Computed values

When the isolated neutral Cl–Nb diatomic system (spin-polarized (unrestricted), lowest state found) is calculated with scalar-relativistic r2SCAN, the S² expectation value at an internuclear distance of 0.6 Å is 2.00, the S² expectation value at an internuclear distance of 0.7 Å is 2.00, the S² expectation value at an internuclear distance of 0.8 Å is 2.01, the S² expectation value at an internuclear distance of 0.9 Å is 2.01, the S² expectation value at an internuclear distance of 1 Å is 0.00 and the S² expectation value at an internuclear distance of 1.1 Å is 2.01.
When an O atom (bonded to C, and to Si of the surface) of intact adsorbed acetylacetone (enol) on dehydrated amorphous SiO<sub>2</sub> with strained, exposed Si sites and 1.4 free OH/nm² (coverage = 0.69/nm2) is calculated with HSE06 ΔSCF on r2SCAN+rVV10 geometries (remark: its lab check passed, but had no case like this; one small patch, and a learned potential made the glass; the surface is metastable, as it has a lower form; at best metastable, as a reacted form is lower), the oxygen 1s ionisation energy referred to the adsorbate-free surface's vacuum level after calibration against a single measured line is 538.79 eV and the binding energy offset of the oxygen 1s photoemission peak from the substrate's own peak is 0.63 eV.
We ran RPBE on Pt5 cluster on Ti(0001) (most stable configuration found, no reaction with the surface) (remark: the same calculation in r2SCAN+rVV10 missed its lab check; the slab's magnetism may be an artefact) and found that its island binding energy per atom with respect to well-separated adatoms (> 0 if bound) is -0.09 eV, its excess energy per atom relative to the bulk metal is -1.65 eV, its per-atom atomisation energy of the adsorbed cluster into gas-phase atoms, leaving the clean slab is 6.48 eV and its dissociation energy into adsorbed 3-atom and 2-atom clusters is -0.20 eV.
When the gas-phase reaction ZnCl2 + H2O → ZnCl(OH) + HCl is calculated with PBE0-D3(BJ) (remark: not checked against measurements), the ΔH<sub>rxn</sub> at 298 K is 89.6 kJ/mol and the reaction entropy at 298 K and 1 bar is 12 J/(mol K).